DFT results

When CrCo3 in Pm-3m, No. 221 is calculated with DFT-r2SCAN, the average Fermi velocity is 2.787 10⁵ m/s.
We ran DFT-PBEsol on V13Pd3 in Amm2, No. 38 and found that its N(E) within ~0.4 eV of E_F is 1.019 states/eV per atom.
We ran DFT-HSE06 on Sn-site As in ilmenite-type zinc metastannate in R-3, No. 148 (1 of 8 replaced) and found that its energy of substitution is 2.74 eV.
When the (010) Ca3Zn2Si4 surface in C2/m, No. 12 (4.1 Å slab) is calculated with DFT-HSE06, the N(E) within ~0.2 eV of E_F is 0.491 states/eV per atom.
We ran DFT-PBEsol on PtPd2Te6 in R-3, No. 148 and found that its E_f is -0.38 eV/atom.
When ordered Hg0.8Zn0.2S in I-4m2, No. 119 is calculated with DFT-r2SCAN (remark: doubtful: it includes the strain energy of another functional's geometry), the E_f is -0.33 eV/atom.
When ordered Sc2Te0.75S0.25 in I4mm, No. 107 is calculated with v2-sregTM, the N(E) within ~0.4 eV of E_F is 0.851 states/eV per atom.
When a neutral vacancy on the Ta sublattice (site 2 of 4) in Ta4V2C3 in P3m1, No. 156 (36-atom supercell, elemental reference states) is calculated with MS-B86bl (remark: doubtful: it includes the strain energy of another functional's geometry), the E_form is 4.93 eV.
We ran DFT-PBEsol on Mg3Y3Hg3Tl2In in Imm2, No. 44 and found that its E_f is -0.46 eV/atom.
We ran HISS on the (001) surface of MgScPt in Pnma (4.1 Å film) (remark: doubtful: it includes the strain energy of another functional's geometry) and found that its specific surface energy is 1.07 J m⁻².
When Sn-site Cr in IrSn2 in Fm-3m, No. 225 (1 of 16 replaced) is calculated with BLYP, the N(E) within ~0.4 eV of E_F is 0.468 states/eV per atom, the spin polarisation of the electronic states near the Fermi level is 4.36 %, the total spin moment per cell is 2.662 Bohr magnetons and the maximum site-projected spin moment is 3.032 Bohr magnetons.
We ran DFT-r2SCAN on a neutral O interstitial in FeCo3 in I4/mmm (32-atom cell) and found that its N(E) within ~0.4 eV of E_F is 0.714 states/eV per atom, its spin polarisation of the electronic states near the Fermi level is -63.46 % and its maximum site-projected spin moment is 2.930 Bohr magnetons.